Calculated properties

Crystal; Case; Method; Remark; Result
Mo(110) slab with a p(2×1) array of O adatoms in threefold-coordinated hollows (½ monolayer); "In atom (in CH3In; bonded to C, and to 3 Mo of the surface) of reacted InMe3 (split into CH3In (on Mo) and 2 × CH3 (on Mo)), 0.89 nm⁻² coverage"; r2SCAN+rVV10; other products may be lower; "bond length In-C 2.14 Å; shortest bond length In-Mo (to the surface) 2.84 Å; longest bond length In-Mo (to the surface) 3.06 Å; height above the adsorbate-free surface's top heavy atom 1.3 Å"
pristine Ru(0001); "In atom (in CH3In; bonded to C, and to 3 Ru of the surface) of reacted InMe3 (split into CH3In (on Ru) and 2 × CH3 (on Ru)), 0.99 nm⁻² coverage"; r2SCAN+rVV10; other products may be lower; "bond length In-C 2.15 Å; shortest bond length In-Ru (to the surface) 2.69 Å; longest bond length In-Ru (to the surface) 2.80 Å; height above the adsorbate-free surface's top heavy atom 2.2 Å"
pristine Al(111); "In atom (in C2H6In; bonded to 2 C, and to 2 Al of the surface) of reacted InMe3 (split into C2H6In (on Al) and CH3 (on Al)), 0.91 nm⁻² coverage"; r2SCAN+rVV10; other products may be lower; "bond length In-C 2.19 Å; shortest bond length In-Al (to the surface) 2.87 Å; longest bond length In-Al (to the surface) 2.98 Å; height above the adsorbate-free surface's top heavy atom 2.5 Å"
anatase TiO₂(001) hydroxylated to 4.7 terminal OH groups/nm²; "In atom (in C2H6In; bonded to 2 C, and to 2 O of the surface) of the adsorbed product of the step O-H* + InMe3 → O-InMe2* + CH4, 0.78 nm⁻² coverage"; r2SCAN+rVV10; "the real surface's full reconstruction is left out; the product may have lower forms"; "bond length In-C 2.14 Å; shortest bond length In-O (to the surface) 2.22 Å; longest bond length In-O (to the surface) 2.29 Å; height above the adsorbate-free surface's top heavy atom 1.5 Å"
amorphous SiO₂ with a surface OH density of 4.1 nm⁻²; "In atom (in CH3In; bonded to C, and to 2 O of the surface) of the adsorbed product of the step O-H* + O-InMe2* → (O)2InMe* + CH4 (earlier: InMe3 binds at O-H and loses Me as CH4), 0.69 nm⁻² coverage"; r2SCAN+rVV10; "one small patch, and a learned potential made the glass; the surface is metastable, as it has a lower form; the product may have lower forms"; "bond length In-C 2.11 Å; shortest bond length In-O (to the surface) 2.01 Å; longest bond length In-O (to the surface) 2.04 Å; height above the adsorbate-free surface's top heavy atom 0.5 Å"
clean RuAl(110) surface; "In atom (in CH3In; bonded to C, and to 2 Ru and 2 Al of the surface) of reacted InMe3 (split into CH3In (on Al and Ru) and 2 × CH3 (on Al and Ru)), 1.00 nm⁻² coverage"; r2SCAN+rVV10; other products may be lower; "bond length In-C 2.15 Å; shortest bond length In-Ru (to the surface) 2.62 Å; longest bond length In-Ru (to the surface) 2.69 Å; shortest bond length In-Al (to the surface) 2.98 Å; longest bond length In-Al (to the surface) 3.02 Å; height above the adsorbate-free surface's top heavy atom 2.1 Å"